First-principles data

PBE0 run on Ga3FeO6 (P-6m2, no. 187) finished: maximum on-site magnetic moment = 3.73 Bohr magnetons, μ0M = 0.00 T, energetic preference for ferromagnetism over the lowest-lying alternative ordering = -310 meV per magnetic atom
r²SCAN+rVV10 run on RuAu3P3 (P21/m) finished: maximum on-site magnetic moment = 0.41 Bohr magnetons, μ0M = 0.00 T, magnitude of the spin polarisation of the Fermi-level density of states = 0.00 %
DFT (r2SCAN) run on CoMnGe2 (P63/mmc, no. 194) finished: maximum on-site magnetic moment = 3.23 Bohr magnetons, μ0M = 0.00 T, magnitude of the spin polarisation of the Fermi-level density of states = 0.00 %, energetic preference for ferromagnetism over the lowest-lying alternative ordering = -9 meV per magnetic atom
r²SCAN+rVV10 run on SnHfCuO5 (P212121, no. 19) finished: maximum on-site magnetic moment = 0.64 Bohr magnetons, μ0M = 0.00 T, energetic preference for ferromagnetism over the lowest-lying alternative ordering = -28 meV per magnetic atom